uncovered (100) face of Si₀.₅Ge₀.₅, reconstructed into asymmetric dimers with primitive (2×2) periodicity, surface Ge atom (bonded to 3 Si, and to Hf of the adsorbate; 0.3 Å below the adsorbate-free surface's top heavy atom) beside intact adsorbed Hf(NMe2)4, at a coverage of 0.82/nm² by r²SCAN ΔSCF on r²SCAN+rVV10 geometries (remark: its lab check passed, but had no case like this; one random arrangement of the alloy; a 3p hole stands in for the 3d one; a bond of the surface opens) → Ge 3d5/2 BE (vs. E_vac of the adsorbate-free surface, one-point calibration to experiment) 33.24 eV, Ge 3d5/2 CLS relative to the substrate component -0.68 eV, initial-state contribution to the Ge 3d5/2 core-level shift relative to the substrate peak -0.71 eV, relaxation contribution to the Ge 3d5/2 chemical shift with respect to the substrate peak 0.03 eV
p(2×2) asymmetric-dimer reconstruction of clean Ge(100), surface Ge atom (bonded to 3 Ge, and to Cl of the adsorbate; 0.6 Å below the adsorbate-free surface's top heavy atom) beside intact adsorbed AlMe2Cl, at a coverage of 0.78/nm² by PBEsol ΔSCF on r²SCAN+rVV10 geometries (remark: its lab check passed, but had no case like this; a 3p hole stands in for the 3d one; at best metastable, as a reacted form is lower) → Ge 3d5/2 BE (vs. E_vac of the adsorbate-free surface, one-point calibration to experiment) 34.13 eV, Ge 3d5/2 CLS relative to the substrate component 0.31 eV